First-principles data

V_As near the In0.5Ga0.5P/GaAs(001) interface, with the In0.5Ga0.5P pseudomorphic, 7.7 Å into the GaAs from interface 1, at a site bonded to 4 Ga by HSE06 (remark: one site in one model; a metastable level; this method missed its lab check) => Franck–Condon (vertical) charge transition level, +3 → +2, above the GaAs valence band edge 0.42 eV, Franck-Condon shift in the final state of the +3 → +2 charge transition 0.33 eV, Franck–Condon (vertical) charge transition level, +2 → +3, above the GaAs valence band edge -0.33 eV, Franck-Condon shift in the final state of the +2 → +3 charge transition 0.42 eV, ΔQ between the relaxed geometries of charge states +3 and +2 5.1 amu^½ Å
near-interface As vacancy at Al2O3 on As-terminated GaAs(001), 3.6 Å into the GaAs from interface 1, the upper As-terminated (001) face of GaAs against Al2O3, at a site bonded to 4 Ga by HSE06 (remark: one site in one model; a metastable level; the defect moves or rebonds away from this site; not converged with the cell's size; this method missed its lab check; includes rebonding) => Franck–Condon (vertical) charge transition level, 0 → -1, above the GaAs valence band edge 1.12 eV, Franck-Condon shift in the final state of the 0 → -1 charge transition 0.63 eV, ΔQ between the relaxed geometries of charge states 0 and -1 12.8 amu^½ Å